Calculated properties

1. GaAs/Al₀.₀₆₂₅Ga₀.₉₃₇₅P₀.₆₈₇₅Sb₀.₃₁₂₅ on GaAs(001): HSE06 with spin–orbit coupling (remark: the electron barrier from the first layer into the second and hole barrier from the first layer into the second missed their lab checks) band offset CBM(Al₀.₀₆₂₅Ga₀.₉₃₇₅P₀.₆₈₇₅Sb₀.₃₁₂₅) − CBM(GaAs) 0.372 eV
2. AlAs/In₀.₁₈₇₅Al₀.₈₁₂₅As₀.₁₈₇₅P₀.₈₁₂₅ on GaAs(001): HSE06 with spin–orbit coupling band offset CBM(In₀.₁₈₇₅Al₀.₈₁₂₅As₀.₁₈₇₅P₀.₈₁₂₅) − CBM(AlAs) -0.159 eV